When a single S adatom on bare θ-TaN(0001), ending in Ta is calculated with RPBE (remark: not checked against measurements), the E_ad, free-atom reference (negative for exothermic adsorption) is -6.432 eV.